Simulation summary

r²SCAN gives Cu at an interstitial site paired with a B substitutional in silicon-I (in the q = 0 charge state) (remark: such values missed their lab check; one k-point can split like atoms by about 0.3 eV; the frozen core may make Si's shifts 10 to 20% too large) a Si 2p binding-energy shift from the defect-free crystal in the initial-state approximation (average of 3 atoms 2.1 Å from the defect center) of 0.22 eV, an initial-state Si 2p BE shift vs. pristine bulk (one atom at 3.1 Å from the defect center, lower-valued of 2 distinct environments there) of 0.06 eV, a mean Si 2p BE shift vs. defect-free bulk in the initial-state approximation (3 atoms 3.1 Å from the defect centre, higher-valued of 2 groups at this distance) of 0.20 eV, a Si 2p binding-energy shift from the defect-free crystal in the initial-state approximation (average of 3 atoms 3.7 Å from the defect center) of 0.14 eV, a Si 2p XPS binding energy shift from the pristine host (initial-state approximation, one atom 3.9 Å away from the defect center) of -0.02 eV and a Si 2p binding-energy shift from the defect-free crystal in the initial-state approximation (average of 3 atoms 4.6 Å from the defect center) of -0.08 eV.